Calculations on Li2CdGeBr6 (R3) with TASK yield a hole eff. mass (directional harmonic avg.) of 1.832 m0.
Calculations on Rb2Mg2AsSb (P4mm) with N12 (remark: doubtful) yield a hole eff. mass (directional harmonic avg.) of 0.485 m0.
With DFT (PBEsol), we obtain for MgBe2Se3 (Cc) a hole eff. mass (directional harmonic avg.) of 0.454 m0, a modulus of rigidity (Hill average) of 32.56 GPa, a polycrystalline Young's modulus (Hill) of 83.96 GPa, a Poisson's ratio from the Hill-averaged bulk and shear moduli of 0.289 and a speed of sound (longitudinal, polycrystalline) of 5.283 km/s.
With mBEEF, we obtain for TiSi3C4 (P3m1) a hole eff. mass (directional harmonic avg.) of 0.708 m0.
With PBEsol+D3, we obtain for AlAsO4 (Cmmm, orthorhombic) a hole eff. mass (directional harmonic avg.) of 1.240 m0.
Calculations on CsRbKSb (F-43m) with DFT (PBEsol) (remark: doubtful) yield a hole eff. mass (directional harmonic avg.) of 0.705 m0.
Calculations on NaLi2Sb (R3m, rhombohedral) with HSE06 hybrid DFT (remark: doubtful) yield a hole eff. mass (directional harmonic avg.) of 0.325 m0.
Calculations on SrAcGaO4 (I4mm, tetragonal) with DFT (PBEsol) yield a hole eff. mass (directional harmonic avg.) of 1.872 m0, a modulus of rigidity (Hill average) of 67.09 GPa, a polycrystalline Young's modulus (Hill) of 174.5 GPa, a c11 of 232.2 GPa and a c12 of 85.61 GPa.
Calculations on Sr4GeTe5 (I4/mmm) with r2SCAN meta-GGA (remark: doubtful) yield a hole eff. mass (directional harmonic avg.) of 0.242 m0.
With PBEsol+D3, we obtain for CaGaH5 (F-43m, cubic) a hole eff. mass (directional harmonic avg.) of 0.573 m0.
Calculations on ordered CdAs0.5P1.5 (C2, monoclinic) with TASK yield a hole eff. mass (directional harmonic avg.) of 0.597 m0.
With DFT-LDA, we obtain for BaSnTe2 (R-3m, rhombohedral) a hole eff. mass (directional harmonic avg.) of 0.264 m0.
With r2SCAN meta-GGA, we obtain for CsYIn2Br6 (R3, rhombohedral) a hole eff. mass (directional harmonic avg.) of 1.034 m0, a c11 of 15.56 GPa, a c12 of 15.68 GPa, a c13 of 9.35 GPa, a c33 of 9.75 GPa and a c44 of 4.11 GPa.
Calculations on InGa2P2Sb (Imm2) with r2SCAN meta-GGA (remark: doubtful) yield a hole eff. mass (directional harmonic avg.) of 0.129 m0.
With HSE06 hybrid DFT, we obtain for SrSnSO6 (P312) (remark: doubtful) a hole eff. mass (directional harmonic avg.) of 4.929 m0.
Calculations on KLi2F3 (Immm, orthorhombic) with r2SCAN+SOC (remark: doubtful) yield a hole eff. mass (directional harmonic avg.) of 2.388 m0.